Calculated properties

[transition-state theory on r²SCAN+rVV10] Ge(111) with every top Ge atom bearing a single F, etch step (*Ge)3GeF + NH3(g) → (*Ge)3Ge(NH2) + HF(g) (NH3 replacing F), 1.25 nm² cell (remark: this method missed its lab check on barriers; the products lie above the transition state; the saddle may be that of another motion): log10 of the gas-surface reaction rate per open site in s⁻¹ at 1 Torr and 250 °C, gas phase as the initial state = 3.8, log10 of the gas-surface reaction rate per open site in s⁻¹ at 1 Torr and 600 °C, gas phase as the initial state = 3.0, log10 of the kinetic constant in s⁻¹ for going from an intermediate over the transition state at 25 °C = 4.0, log10 of the kinetic constant in s⁻¹ for going from an intermediate over the transition state at 250 °C = 7.8, log10 of the kinetic constant in s⁻¹ for going from an intermediate over the transition state at 600 °C = 9.8
[transition-state theory on RPBE//r²SCAN+rVV10] OH-terminated α-cristobalite SiO2(101) with 4.9 OH nm⁻² as single silanols, reaction O-H* + Ge2H6 → O-GeH3* + GeH4 (first ligand exchange; GeH3 = germyl), 1.63 nm² cell (remark: r2SCAN+rVV10 missed its lab check on barriers): common logarithm of the reaction rate in s⁻¹ per open site under 1 Torr of reactant gas at 100 °C = -27.9, common logarithm of the reaction rate in s⁻¹ per open site under 1 Torr of reactant gas at 200 °C = -21.8, common logarithm of the reaction rate in s⁻¹ per open site under 1 Torr of reactant gas at 300 °C = -17.8, common logarithm of the reaction rate in s⁻¹ per open site under 1 Torr of reactant gas at 400 °C = -15.0
[transition-state theory on rev-vdW-DF2//r²SCAN+rVV10] otherwise bare AlN(10-10), reaction SiH4(g) + NH2* → NH(SiH3)* + H2(g) (exchange with a surface group; the two bonds swap partners) at a surface Al atom, a neighbouring N bears H, 1.23 nm² cell (remark: not checked against measurements; other bonds change too): common logarithm of the barrier-crossing frequency per free site, in s⁻¹, from the gas at 1 Torr and 1100 °C = -2.0, common logarithm of the barrier-crossing frequency per free site, in s⁻¹, from the gas at 1 Torr and 1350 °C = -1.3, common logarithm of the barrier-crossing frequency per free site, in s⁻¹, from the gas at 1 Torr and 1600 °C = -0.8, log10 of the rate constant in s⁻¹ from the adsorbed state at 1100 °C = 7.7
[transition-state theory on r²SCAN+rVV10] I-terminated Si(100)-(2×1) (one I per dimer atom), etch step (*Si)2(*SiI)SiI + H2O(g) → (*Si)2SiI(OH) + *SiHI (H2O breaking the Si-Si dimer bond), 1.18 nm² cell (remark: this method missed its lab check on barriers; a higher saddle may lie on the way; a lower path may exist; includes the strain of a crowded layer): log10 of the elementary-step rate per free surface site in s⁻¹ from the gas at p = 1 Torr and T = 25 °C = -32.7, log10 of the elementary-step rate per free surface site in s⁻¹ from the gas at p = 1 Torr and T = 250 °C = -17.7, log10 of the elementary-step rate per free surface site in s⁻¹ from the gas at p = 1 Torr and T = 600 °C = -9.5, log10 of the rate constant in s⁻¹ for reaction from the adsorbed state at 25 °C = -27.0, log10 of the rate constant in s⁻¹ for reaction from the adsorbed state at 250 °C = -11.0
[transition-state theory on HSE06-D3(BJ)//r²SCAN+rVV10] (10-10) surface of β-Si3N4 terminated by NH2 (4.5 nm⁻²) and NH (4.5 nm⁻²), etch step (*N)2Si(OH)2 + H2O(g) → (*N)Si(OH)3 + *NH (H2O breaking the Si-N back bond, with a neighbouring group of the surface as the proton's relay; once the site has reacted with 1 H2O), 1.32 nm² cell (remark: r2SCAN+rVV10 missed its lab check on barriers): log10 of the elementary-step rate per free surface site in s⁻¹ from the gas at p = 1 Torr and T = 25 °C = -19.3, log10 of the elementary-step rate per free surface site in s⁻¹ from the gas at p = 1 Torr and T = 250 °C = -10.1, log10 of the elementary-step rate per free surface site in s⁻¹ from the gas at p = 1 Torr and T = 600 °C = -5.0, log10 of the rate constant in s⁻¹ for reaction from the adsorbed state at 25 °C = -18.8, log10 of the rate constant in s⁻¹ for reaction from the adsorbed state at 250 °C = -5.4, log10 of the rate constant in s⁻¹ for reaction from the adsorbed state at 600 °C = 1.6
[transition-state theory on rev-vdW-DF2//r²SCAN+rVV10] bare Ag(111), reaction TiCl4 → TiCl3* + Cl* (dissociative adsorption), 1.15 nm² cell (remark: r2SCAN+rVV10 missed its lab check on barriers; a structure isn't fully relaxed): common logarithm of the barrier-crossing frequency per free site, in s⁻¹, from the gas at 1 Torr and 100 °C = 1.1, common logarithm of the barrier-crossing frequency per free site, in s⁻¹, from the gas at 1 Torr and 200 °C = 1.2, common logarithm of the barrier-crossing frequency per free site, in s⁻¹, from the gas at 1 Torr and 300 °C = 1.4, common logarithm of the barrier-crossing frequency per free site, in s⁻¹, from the gas at 1 Torr and 400 °C = 1.5, log10 of the rate constant in s⁻¹ from the adsorbed state at 100 °C = 5.9, log10 of the rate constant in s⁻¹ from the adsorbed state at 200 °C = 7.2
[transition-state theory on rev-vdW-DF2//r²SCAN+rVV10] amorphous Si2N2O with 1.7 NH2, 3.4 OH and 3.4 NH per nm², etch step (*N)(*O)2Si(OH) + H2O(g) → (*N)(*O)Si(OH)2 + *OH (H2O breaking the Si-O back bond, with a neighbouring group of the surface as the proton's relay), at the Si that starts bonded to O at 1.62, O at 1.63, O at 1.63 and N at 1.71 Å, whose 1.63 Å bond breaks, 1.18 nm² cell (remark: r2SCAN+rVV10 missed its lab check on barriers; a lower path may exist; its edge-sharing tetrahedra may be unusually reactive; one patch of a glass that a learned potential made; one site of one small amorphous model; the surface is metastable, as it has a lower form): log10 of the elementary-step rate per free surface site in s⁻¹ from the gas at p = 1 Torr and T = 250 °C = -13.8, log10 of the elementary-step rate per free surface site in s⁻¹ from the gas at p = 1 Torr and T = 600 °C = -7.5, log10 of the rate constant in s⁻¹ for reaction from the adsorbed state at 25 °C = -28.7, log10 of the rate constant in s⁻¹ for reaction from the adsorbed state at 250 °C = -10.9, log10 of the rate constant in s⁻¹ for reaction from the adsorbed state at 600 °C = -1.4
[transition-state theory on r²SCAN+rVV10] hydroxylated α-Al2O3 substrate, (0001) face, bridging OH site density 15.3 nm⁻², reaction O-Al(OiPr)2* + H2O → O-Al(OH)(OiPr)* + iPrOH (co-reactant's ligand exchange; following O-H* + Al(OiPr)3 → O-Al(OiPr)2* + iPrOH; the grafted Al is bonded to one O and two OH of the surface), 1.37 nm² cell (remark: this method missed its lab check on barriers; the products lie above the transition state): common logarithm of the barrier-crossing frequency per free site, in s⁻¹, from the gas at 1 Torr and 300 °C = 4.9, common logarithm of the barrier-crossing frequency per free site, in s⁻¹, from the gas at 1 Torr and 400 °C = 4.5, log10 of the rate constant in s⁻¹ from the adsorbed state at 100 °C = 8.7, log10 of the rate constant in s⁻¹ from the adsorbed state at 200 °C = 9.6, log10 of the rate constant in s⁻¹ from the adsorbed state at 300 °C = 10.1, log10 of the rate constant in s⁻¹ from the adsorbed state at 400 °C = 10.5
[transition-state theory on HSE06-D3(BJ)//r²SCAN+rVV10] (100) facet of LiF, ligand transfer F* + SiH2Cl2 → Cl* + SiH2FCl, which hands Cl to a top Li atom (originally bonded to 5 F), 1.18 nm² cell (remark: r2SCAN+rVV10 missed its lab check on barriers; a higher saddle may lie on the way; a lower path may exist; the saddle may be that of another motion): log10 of the gas-surface reaction rate per open site in s⁻¹ at 1 Torr and 150 °C, gas phase as the initial state = -5.4, log10 of the gas-surface reaction rate per open site in s⁻¹ at 1 Torr and 250 °C, gas phase as the initial state = -4.1, log10 of the gas-surface reaction rate per open site in s⁻¹ at 1 Torr and 350 °C, gas phase as the initial state = -3.2, log10 of the rate constant (s⁻¹) from the adsorbed state at 150 °C = 0.2, log10 of the rate constant (s⁻¹) from the adsorbed state at 250 °C = 2.5, log10 of the rate constant (s⁻¹) from the adsorbed state at 350 °C = 4.0
[transition-state theory on HSE06-D3(BJ)//r²SCAN+rVV10] Si0.5Ge0.5(100)-(2×1):H (one H per dimer atom), etch step (*Si)Ge(OH)3 + H2O(g) → *SiH + Ge(OH)4(g) (H2O breaking the last Ge-Si back bond; once the site has reacted with 2 H2O), at the Ge that starts bonded to O at 1.78, O at 1.79, O at 1.80 and Si at 2.39 Å, whose 2.39 Å bond breaks, 1.22 nm² cell (remark: r2SCAN+rVV10 missed its lab check on barriers; a lower path may exist; one random arrangement of the alloy): log10 of the elementary-step rate per free surface site in s⁻¹ from the gas at p = 1 Torr and T = 25 °C = -24.3, log10 of the elementary-step rate per free surface site in s⁻¹ from the gas at p = 1 Torr and T = 250 °C = -13.1, log10 of the elementary-step rate per free surface site in s⁻¹ from the gas at p = 1 Torr and T = 600 °C = -7.1, log10 of the rate constant in s⁻¹ for reaction from the adsorbed state at 25 °C = -20.7, log10 of the rate constant in s⁻¹ for reaction from the adsorbed state at 250 °C = -6.8, log10 of the rate constant in s⁻¹ for reaction from the adsorbed state at 600 °C = 0.5
[transition-state theory on RPBE//r²SCAN+rVV10] clean Ge(001)-(2×1) surface, reaction SbH3(g) → SbH2* + H* (dissociative adsorption; SbH2 goes to the Ge atom and H to the Sn atom) at the two atoms of one dimer (bare Ge and bare Sn), 2.56 nm² cell (remark: r2SCAN+rVV10 missed its lab check on barriers; a barrierless path may exist; a lower path may exist): common logarithm of the barrier-crossing frequency per free site, in s⁻¹, from the gas at 1 Torr and 300 °C = -3.0, common logarithm of the barrier-crossing frequency per free site, in s⁻¹, from the gas at 1 Torr and 400 °C = -2.3, common logarithm of the barrier-crossing frequency per free site, in s⁻¹, from the gas at 1 Torr and 500 °C = -1.7
[transition-state theory on RPBE//r²SCAN+rVV10] β-ZrF4(-111), ligand transfer F* + Al(CH3)3 → CH3* + AlF(CH3)2, which hands CH3 to a top Zr atom (originally bonded to 6 F), 1.80 nm² cell (remark: r2SCAN+rVV10 missed its lab check on barriers; a higher saddle may lie on the way; a lower path may exist; this method's largest rise lies between other states): log10 of the gas-surface reaction rate per open site in s⁻¹ at 1 Torr and 150 °C, gas phase as the initial state = -5.4, log10 of the gas-surface reaction rate per open site in s⁻¹ at 1 Torr and 250 °C, gas phase as the initial state = -4.4, log10 of the gas-surface reaction rate per open site in s⁻¹ at 1 Torr and 350 °C, gas phase as the initial state = -3.7
[transition-state theory on RPBE//r²SCAN+rVV10] diamond(111), with one H on each top C atom, etch step (*C)3CH + H2O(g) → (*C)2CH(OH) + *CH (H2O breaking the C-C back bond), 0.88 nm² cell (remark: r2SCAN+rVV10 missed its lab check on barriers): log10 of the elementary-step rate per free surface site in s⁻¹ from the gas at p = 1 Torr and T = 25 °C = -110.6, log10 of the elementary-step rate per free surface site in s⁻¹ from the gas at p = 1 Torr and T = 250 °C = -61.8, log10 of the elementary-step rate per free surface site in s⁻¹ from the gas at p = 1 Torr and T = 600 °C = -35.8